Q: What does DD-PBE0 give for N-doped amorphous Ga-Zn-O (one N_O, Ga:Zn = 2:1) (Fermi level at the CB minimum, reservoirs ½N2 and ½O2) (remark: a learned potential made the glass; not checked against measurements, and a related check on crystals missed; a single hole may be bound too weakly)?
A: The site-to-site standard deviation of the formation energy in charge state 0 is 0.19 eV.

Q: What does r2SCAN give for an O vacancy occupied by a single H atom in amorphous In-Si-Zn-O (In:Si:Zn = 3:1:2) (Fermi level at the CB minimum, reservoirs ½O2 and ½H2) (remark: a learned potential made the glass; not checked against measurements)?
A: The site-to-site standard deviation of the formation energy in charge state +1 is 0.34 eV.

Task: estimate the HSE06 result for an O vacancy in amorphous In-Sn-Zn oxide (In:Sn:Zn = 1:1:1) (Fermi level at the conduction band minimum, against ½O2) (remark: a learned potential made the glass; not checked against measurements; some of its traps are shallow in r2SCAN, and may ionise in a larger cell).
Answer: site-to-site standard deviation of the formation energy in charge state 0 0.39 eV

Q: What does HSE06 (relaxed in HSE06) give for an O vacancy in amorphous Al-Sn-Zn oxide (Al:Sn:Zn = 1:2:4) (Fermi level at the conduction band minimum, against ½O2) (remark: a learned potential made the glass; not checked against measurements)?
A: The site-to-site standard deviation of the formation energy in charge state +2 is 0.76 eV and the site-to-site standard deviation of the formation energy in charge state 0 is 0.37 eV.

Task: estimate the HSE06 (relaxed in HSE06) result for H interstitial in amorphous In-Ti-O (In:Ti = 5:1) (Fermi energy at EC, chemical potential set by ½H2) (remark: a learned potential made the glass; not checked against measurements; single trapped electrons weren't searched, and may be lower in hybrids).
Answer: site-to-site standard deviation of the formation energy in charge state +1 0.30 eV and standard deviation of the formation energy over sites in charge state -1 (only hydride configurations counted for charge -1) 0.29 eV

Task: estimate the HISS result for fluorine substituting for oxygen in amorphous indium gallium zinc oxide (In:Ga:Zn = 10:1:1) (Fermi level at the CB minimum, reservoirs ½F2 and ½O2) (remark: a learned potential made the glass; not checked against measurements; some sites trap no further electrons).
Answer: site-to-site standard deviation of the formation energy in charge state +1 0.38 eV

Q: What does r2SCAN give for oxygen interstitial (O_i) in a-In-Ga-Zn-O with In:Ga:Zn = 5:1:6 (Fermi energy at EC, chemical potential set by ½O2) (remark: a learned potential made the glass; not checked against measurements, and a related check on crystals missed)?
A: The site-to-site standard deviation of the formation energy in charge state -2 is 0.28 eV.

Q: What does HISS give for F interstitial in amorphous In-Ga-O (In:Ga = 1:5) (Fermi energy at EC, chemical potential set by ½F2) (remark: a learned potential made the glass; not checked against measurements)?
A: The site-to-site standard deviation of the formation energy in charge state -1 is 0.21 eV.